Simulation summary

DFT (r2SCAN) gives an In(Mg) center in MgCa2Ba in P4/mmm (substituted fraction x = 1/8) a substitutional energy of -1.1 eV.
DFT-PBEsol predicts that a (100) slab of SnGa2In in P4/nmm (t_film = 4.9 Å) has an E_surf of 0.5 J/m^2.
SevenNet-0 (machine-learned potential) gives Pt2Mo5Nb in P-4m2 a S-wave velocity of the polycrystalline material of 2.044 km/s and a Debye characteristic temperature from elastic data of 272.4 K.
HSEsol predicts that a (100)-oriented film of In2AgAu6 (~9 Å thick, outermost In replaced by Cu) has a vacuum work function of 4.8 eV.
OFR2 gives a Co(Ni) center in GaNi4Sc in F-43m (substituted fraction x = 1/16) (remark: doubtful: it includes the strain energy of another functional's geometry) a substitutional energy of 0.4 eV.
PET-OMAD-S (machine-learned potential) gives a Ga(Si) center in Pd4Zr3Ge2Si2 in C2/m (substituted fraction x = 1/6) a substitutional energy of 0.5 eV.
PET-OMAD-S (machine-learned potential) gives Zr substituting for Ti in TiV in P4/nmm (1 in 16) a substitutional energy of 0.2 eV.
SevenNet-l3i5 (machine-learned potential) predicts that Ga2AlFe9 in P-3m1 has a bulk modulus of 186 GPa.